Calculated properties

Q: What does transition-state theory on RPBE with PBEsol's prefactor give for an isolated W adatom on Ru(0001) with 25% In in the top layer (remark: not checked against measurements; the added element's arrangement is assumed)?
A: The rate per path of hopping in the easiest direction (25 °C) is 1.5e-24 s⁻¹, the rate per path of hopping in the easiest direction (100 °C) is 2.9e-17 s⁻¹, the rate per path of hopping in the easiest direction (250 °C) is 6.2e-09 s⁻¹ and the rate per path of hopping in the easiest direction (400 °C) is 0.00025 s⁻¹.

Task: estimate the transition-state theory on RPBE with r²SCAN+rVV10's prefactor result for an isolated Mo adatom on Cu(111) with 25% Ge in the top layer (remark: not checked against measurements; the added element's arrangement is assumed; only a scale, as the barrier is under 3 kT).
Answer: rate per path of hopping in the easiest direction (250 °C) 1.4e+11 s⁻¹ and rate per path of hopping in the easiest direction (400 °C) 2.5e+11 s⁻¹

Q: What does transition-state theory on r²SCAN+rVV10 with PBEsol's prefactor give for an individual Co atom on the (100) surface of Mo (remark: this method missed its lab check on barriers; functionals disagree on its spin; the slab's magnetism may be an artefact)?
A: The rate per path of hopping in the easiest direction (25 °C) is 0.00049 s⁻¹, the rate per path of hopping in the easiest direction (100 °C) is 0.75 s⁻¹, the rate per path of hopping in the easiest direction (250 °C) is 3200 s⁻¹ and the rate per path of hopping in the easiest direction (400 °C) is 330000 s⁻¹.

Task: estimate the transition-state theory on RPBE with r²SCAN+rVV10's prefactor result for an individual Mn atom on the (110) surface of W (remark: the same calculation in r2SCAN+rVV10 missed its lab check on barriers).
Answer: rate per path of hopping in the easiest direction (25 °C) 4.6e+06 s⁻¹, rate per path of hopping in the easiest direction (100 °C) 6.5e+07 s⁻¹, rate per path of hopping in the easiest direction (250 °C) 1.3e+09 s⁻¹ and rate per path of hopping in the easiest direction (400 °C) 7.1e+09 s⁻¹